Calculated properties

DD-PBE0 on HSE06 geometries run on InGaZnO4 in P2/m, Li on Zn's site next to W on In's site, Ga and Zn ordered in rows, charge 0, spin 1, on the In site with 6 O at a mean 2.19 Å, about C1 symmetry, nucleus: In with 6 O at 2.15 to 2.25 Å, 3.3 Å from the atom with the most spin (remark: sensitive to the k-mesh; the isotropic part lacks core polarization) finished: Fermi contact hyperfine parameter a of ¹¹⁵In = 290 MHz, ¹¹⁵In dipolar hyperfine coupling T (A∥ = A_iso + 2T) = 3.11 MHz
DD-PBE0 on HSE06 geometries run on monoclinic HfO2 in P21/c, C on O's site next to Zr on Hf's site, charge +1, spin 1/2, on the O site with 3 Hf at a mean 2.08 Å, about C1 symmetry, nucleus: O with 2 Hf at 2.04 to 2.13 Å and 1 Zr at 2.10 Å, 2.74 Å from the atom with the most spin finished: isotropic ¹⁷O HFCC = -6.47 MHz, ¹⁷O dipolar hyperfine coupling T (A∥ = a_iso + 2T) = -4.05 MHz, quadrupolar coupling constant χ of oxygen-17 = 0.59 MHz, Voronoi spin population of the atom = 0.031 electrons
transition-state theory on rev-vdW-DF2//r²SCAN+rVV10 run on AlN(10-10) surface with every top-layer Al capped by one OH and every top-layer N capped by one H, reaction O-H* + InMe3 → O-InMe2* + CH4 (first ligand exchange), periodic surface cell, 0.93 nm² (remark: r2SCAN+rVV10 missed its lab check on barriers) finished: log10(k/s⁻¹) from the adsorbed state at 300 °C = 8.6, log10(k/s⁻¹) from the adsorbed state at 400 °C = 9.3
RPBE//rev-vdW-DF2 run on bond scission in MoBr4* giving MoBr3* + Br* on Si-terminated tetragonal MoSi2(112) after adsorption of an additional 16.9 Si atoms nm⁻², cell cross-section 1.24 nm^2 (remark: the surface itself rearranges; the layer rearranges into a lower form than its reference; an adsorbed state may be short-lived; the layer has a lower arrangement that the search missed; the saddle has no imaginary mode on a rigid slab; counts from the reactant's rearranged layer) finished: ETS − EIS, with the adsorbed reactant as initial state = 0.03 eV
r2SCAN run on GaP in F-43m, Ga vacancy at the P core of the 30° Shockley partial, Burgers vector 1/6⟨112⟩, line along ⟨110⟩, glide plane (111), core structure: glide set, with its core atoms paired along the line, one defect per 15.4 Å of line (remark: this method missed its lab check in Si; includes the potential of a charged line, which depends on the cell; a neighbour fills the vacancy at the core or in the bulk) finished: binding energy to the dislocation (positive = attractive) at a Fermi level 0.29 eV above the VBM = 1.27 eV, binding energy to the dislocation (positive = attractive) at a Fermi level 1 eV above the VBM = 1.27 eV
LC-ωPBE-D3(BJ)/SMD//B3LYP-D4 run on aqueous cleavage of the Ti-N bond of Ti(NH2)3-NHTi(NH2)3 (a cluster model of a nitrogen-rich nitride of Ti) by HF with H3O⁺, 3 additional explicit water molecules, 1 M preassociated etchant, incoming ligand binds to the metal first (remark: this method missed its lab check; the metal has fewer neighbors than in many solids, so may react far more easily than its film; the metal may hold too few waters; ωB97M-V's barriers on metals are below measured ones; forms with a further bridge, which can be much lower, were left out) finished: activation free energy at 25 °C (largest rise from the reactants or any earlier minimum) = 51.8 kJ mol⁻¹, log10 of the Eyring rate constant per bond (s⁻¹) at 25 °C and 1 M preassociated etchant = 3.7
RPBE on rescaled rev-vdW-DF2 geometries run on substitutional Sc at a top-layer Al site of the Al-terminated RuAl(100) surface (remark: the same calculation in rev-vdW-DF2 missed its lab check on pure metals) finished: E_sub (Sc replacing Al, solid Sc and Al as references) = -0.46 eV, segregation energy ΔE_seg referenced to a like site 5.8 Å beneath the surface (negative values favour this site) = -0.81 eV
r2SCAN run on monoclinic ZrO2 in P21/c, Ge on Zr's site next to Ta on Zr's site, charge -1, atom: Ge with 3 O at 1.93 to 2.03 Å, part of the defect finished: QTAIM atomic charge of Ge in the ground state = 1.43 e
PBEsol on r²SCAN+rVV10 geometries run on (001)-oriented polar orthorhombic Hf0.5Zr0.5O2 (space group Pca2_1) between short-circuited tantalum-terminated TaN(111) electrodes, 8-cation-layer single-domain film, chemically ordered alloy, rock-salt TaN electrodes strained to match it, abrupt interfaces, polarization relative to cubic fluorite, N-enriched top interface (1/2 atom added per outermost cation), polarized toward the top electrode (remark: not checked against measurements; an electrode reconstructed; the film became distorted at an interface) finished: out-of-plane internal field E_int in the film (positive if parallel to the polarization) = -0.8 MV/cm
r²SCAN ΔSCF run on rhombohedral LaAlO3 in R-3c, rhombohedral, complex of lanthanum-site strontium and a vacant oxygen site, charge +1, atom: O with 2 Al at 1.86 to 1.95 Å, 3 La at 2.65 to 2.70 Å and 1 Sr at 2.78 Å, 2.6 Å from the defect (remark: such values missed their lab check) finished: ΔBE(O 1s) vs. defect-free bulk = 0.28 eV, initial-state component of the oxygen 1s XPS chemical shift, referenced to the defect-free host = 0.33 eV, screening contribution to the O 1s binding-energy shift with respect to the pristine crystal = -0.05 eV
r²SCAN+rVV10 run on hydroxylated anatase TiO2(001), with 4.7 terminal OH per nm², etch step *Ti + *OH + HI(g) → *Ti-I + H2O(g) (HI turning OH into H2O), 1.28 nm² cell (remark: not checked against measurements; a better way to the gas may need less) finished: ΔE_des of the gaseous product = 1.76 eV
rev-vdW-DF2 run on reaction Cu(hfac)(cod)* → Cu(hfac)* + cod* on Al-terminated θ-CuAl2(001) precovered with 3.8 C2H5 per nm², 1.83 nm² cell, cod: 1,5-cyclooctadiene, hfac: hexafluoroacetylacetonate (remark: this method missed its lab check on clean surfaces' barriers; the layer rearranges into a higher form than its reference, and a lower one may exist; an adsorbed state may be short-lived; it may split as it lands; the surface itself rearranges; further bonds break past the saddle) finished: ETS − EIS, with the adsorbed reactant as initial state = 0.51 eV
rev-vdW-DF2 run on adsorbed CH3Br on Sc–Si-terminated ScSi(010) (lattice constants ordered c < a < b) finished: adsorption zero-point energy difference, adsorbed minus free state = 0 eV, Bader net charge Q_ads = -0.23 e, Δφ on adsorption at 1.16 nm² per adsorbate = -0.29 eV, ω_max of the adsorbate (harmonic) = 3111 cm^-1
LAK on r²SCAN geometries run on MgZnO2 (Pmc2₁) containing 6.6×10²⁰ cm⁻³ Si dopants on Zn sites (Si occupancy of 3.12% of the Zn sites), ordered alloy, neutral dopants in a periodic supercell, undoped r2SCAN lattice parameters, without SOC (remark: not checked against measurements) finished: number of free electrons per dopant atom = 2
r²SCAN+rVV10 run on α-cristobalite SiO2(101) with 4.9 single silanols per nm², reaction O-Zr(C5H5)(NMe2)2* + NH3 → O-Zr(NH2)(NMe2)2* + CpH (co-reactant's ligand exchange; following O-H* + ZrCp(NMe2)3 → O-Zr(C5H5)(NMe2)2* + HNMe2; the grafted Zr is bonded to one O of the surface), 1.63 nm² cell (remark: this method missed its lab check on barriers; a barrierless path may exist; a higher saddle may lie on the way) finished: barrier height ΔE‡ referenced to the adsorbed reactant state = 1.63 eV, ETS relative to the separated reactants = 0.93 eV, reverse barrier height measured from the adsorbed product state = 0.35 eV, effective activation barrier E_eff (maximum height of any state above any preceding state, desorption included) = 1.81 eV
HISS run on interstitial H in amorphous In-Hf-O with an In/Hf atomic ratio of 5/1, structure 6, 155 atoms per cell, EF = EC, μ = ½E(H2) (remark: a learned potential made the glass; not checked against measurements; includes a lasting rearrangement of the glass) finished: defect formation energy at the lowest-energy site (q = -1, OH beside two trapped electrons) = -0.10 eV
binary-encounter-Bethe (BEB) theory on G0W0 levels//ωB97X-D3(BJ) run on gaseous TiCl4, name: titanium tetrachloride (remark: not checked against measurements) finished: total electron impact ionisation cross-section at 12 eV = 0.00326 Å², total electron impact ionisation cross-section at 15 eV = 1.92 Å², total electron impact ionisation cross-section at 20 eV = 6.13 Å², total electron impact ionisation cross-section at 30 eV = 11.5 Å², total electron impact ionisation cross-section at 50 eV = 15.7 Å², total electron impact ionisation cross-section at 70 eV = 16.5 Å²
PBE0-D3(BJ)//ωB97X-D3(BJ) run on gas-phase formation of GeHI3 and H2 from GeH2I2 and HI by protonolysis finished: ΔHr(T = 298 K) = -65.6 kJ mol⁻¹
transition-state theory on RPBE with r²SCAN+rVV10's prefactor run on a single F adatom on bare NiAl(110) (remark: the same calculation in r2SCAN+rVV10 missed its lab check on barriers; only a scale, as the barrier is under 3 kT) finished: hopping rate per path in the easiest direction at 400 °C = 1.3e+11 s⁻¹
HSE06 run on Al8SbAs7 in F-43m, Br on As's site, an ordered alloy, on the 24g site with 4 Al neighbours at a mean 2.47 Å, with the pure elements as reservoirs (remark: not checked against measurements) finished: formation energy with the Fermi level at midgap = 1.30 eV, ground-state defect charge for EF − EV = Eg/2 = 2 e, charge-state +2 formation energy (EF at the VB maximum) = -0.36 eV, charge-state 0 formation energy (EF at the VB maximum) = 1.90 eV
r2SCAN run on a-InGaZnO (In:Ga:Zn = 3:1:2), O atom (bonded to 1 In and 2 Ga; 2.58 Å from the defect) at interstitial H (charge -1; as a hydroxyl; nearest metals Zn at 2.4 Å, Zn at 2.5 Å, Ga at 2.9 Å, Ga at 3.2 Å and In at 3.3 Å) (remark: such values missed their lab check; a learned potential made the glass; it may ionize in a larger cell; metals trap two of the electrons, and in HSE06 such forms are almost never as stable as charge +1; includes a lasting rearrangement of the glass) finished: ¹⁷O QCC (C_Q) = 5.54 MHz, quadrupolar asymmetry parameter ηQ = 0.48
r2SCAN run on amorphous In-Ga oxide (In:Ga = 3:1), O atom (bonded to 1 In and 2 Ga at 1.82 to 2.14 Å), defect-free, quenched sample 8 (remark: such values missed their lab check; a learned potential made the glass) finished: ¹⁷O QCC (C_Q) = 5.84 MHz, quadrupolar asymmetry parameter ηQ = 0.46
PBEsol run on hydroxylated α-Al2O3(0001) (15.3 bridging OH/nm²), band of the Hf-O stretch of O bonded to two Al and Hf (mixed with the Al-O stretch of O bonded to two Al and Hf; one mode per cell) at the reacting site before the step O-HfCl3* + H2O → O-HfCl2(OH)* + HCl (earlier: HfCl4 binds at O-H and loses Cl as HCl), supercell cross-section 1.4 nm² finished: average interatomic distance in the bonds that stretch = 1.979 Å
r²SCAN+rVV10 run on a-Si2N2O (1.7 NH2 nm⁻², 3.4 OH nm⁻², 3.4 NH nm⁻²), etch step (*NH)2(*O)SiF + HF(g) → (*NH)2SiF2 + *OH (HF breaking the Si-O back bond, with a neighbouring group of the surface as the proton's relay), Si site with initial bond lengths Si–F 1.59 Å, Si–O 1.64 Å, Si–N 1.69 and 1.71 Å, 1.64 Å bond cleaved, 1.18 nm² cell (remark: its edge-sharing tetrahedra may be unusually reactive; one patch of a glass that a learned potential made; one site of one small amorphous model; the surface is metastable, as it has a lower form) finished: Δμ⊥ per cell (initial surface → adsorbed products, outward positive) = -0.25 e Å
r²SCAN+rVV10 run on H-terminated Si(110) (apart from the reaction site), band of the bend of SiH bonded to three Si (2 modes per cell) beside the reacting site before the step Si2H6(g) → SiH3* + SiH3* (at two bonded surface atoms (bare Si and bare Ge)), supercell cross-section 1.3 nm² (remark: not checked against measurements) finished: IR intensity per cell from the dynamic dipole normal to the surface = 1.1 km/mol
r2SCAN run on GaAl7N8 in Cm, monoclinic, aluminum-site calcium, chemically ordered alloy, 2a site, 4 N neighbors, mean bond length 1.90 Å finished: dNN(Ca–N) at q = 0 = 2.19 Å, Ca dopant offset from the lattice site at q = 0 = 0.14 Å, dNN(Ca–N) at q = -1 = 2.21 Å, Ca dopant offset from the lattice site at q = -1 = 0.04 Å
harmonic transition-state theory on rev-vdW-DF2 run on reaction Mo(PhMe)2* + O* → Mo(cyclo[C(CH2)CHCHCHCHCH])(PhMe)* + OH* on Mo(110) precovered with 9.1 O per nm², cell cross-section 1.75 nm^2 (remark: this method missed its lab check on clean surfaces' barriers; includes a transfer of charge that depends on the cell, and is probably overstated; the barrier may be too high, as the path starts above the reactants' lowest state; may be too fast, as any rise to the separated fragments isn't counted) finished: log10 k_fwd (s⁻¹ per site, unit coverages) at 200 °C = -4.1, log10 k_fwd (s⁻¹ per site, unit coverages) at 300 °C = -1.3, log10 k_fwd (s⁻¹ per site, unit coverages) at 400 °C = 0.6
DD-r²SCAN run on wurtzite GaN in P6_3mc, hexagonal, complex of gallium-site boron and gallium-site calcium, total spin moment of 1 μB in the 0 charge state and 0 μB in the -1 charge state (remark: such values missed their lab check) finished: relaxation energy in charge state 0, from the equilibrium geometry of charge state -1 = 0.73 eV, Huang-Rhys parameter for charge state 0, from the relaxed geometry of charge state -1 = 19, effective phonon energy ħΩ in charge state 0, along the 0/-1 configuration coordinate = 33 meV, relaxation energy in charge state -1, from the equilibrium geometry of charge state 0 = 0.77 eV, Huang-Rhys parameter for charge state -1, from the relaxed geometry of charge state 0 = 20, effective phonon energy ħΩ in charge state -1, along the 0/-1 configuration coordinate = 33 meV
HSE06 run on HfZrO4 in Pc, monoclinic, complex of hafnium-site silicon and hafnium-site strontium, atomically ordered alloy, global-minimum geometry for each charge state q (remark: not checked against measurements) finished: formation enthalpy change ΔHf of the defect (q = -2, EF = E_VBM) at -1.5% hydrostatic volumetric strain = 210 meV, formation enthalpy change ΔHf of the defect (q = -2, EF = E_VBM) at +1.5% hydrostatic volumetric strain = -220 meV, strain-induced shift in formation energy under -2% in-plane biaxial strain on (001), q = -2, EF = E_VBM = 243 meV, strain-induced shift in formation energy under +2% in-plane biaxial strain on (001), q = -2, EF = E_VBM = -460 meV, ΔEf (q = -2, EF = E_VBM) at -1% strain under uniaxial stress along [100] = 11 meV, ΔEf (q = -2, EF = E_VBM) at +1% strain under uniaxial stress along [100] = -29 meV
r2SCAN run on amorphous In-Zn oxide (In:Zn = 2:1), O atom (bonded to 4 In; 2.16 Å from the defect) at interstitial H (charge -1; as a hydroxyl; nearest metals Zn at 2.3 Å, In at 2.5 Å, In at 2.7 Å, In at 2.8 Å and In at 2.9 Å) (remark: such values missed their lab check; a learned potential made the glass; it may ionize in a larger cell; metals trap two of the electrons, and in HSE06 such forms are almost never as stable as charge +1) finished: ¹⁷O QCC (C_Q) = 3.98 MHz, quadrupolar asymmetry parameter ηQ = 0.30
ωB97M-V//ωB97X-D3(BJ) run on gaseous CoH(cod)⁻, doublet, anion of: (1,5-cyclooctadiene)hydridocobalt (remark: spin-contaminated) finished: electronic energy of the S = 3/2 state relative to the S = 1/2 state = 0.26 eV
LAK on r²SCAN geometries run on a-InGaZnO (In:Ga:Zn = 5:1:3), O atom (bonded to 3 In and 1 Zn; 3.84 Å from the defect) at an O vacancy (charge +2; the missing O was bonded to 2 In and 2 Zn; nearest metals In at 2.1 Å, Zn at 2.2 Å, In at 2.6 Å, Zn at 2.8 Å and In at 3.4 Å) (remark: such values missed their lab check; a learned potential made the glass) finished: ¹⁷O QCC (C_Q) = -2.11 MHz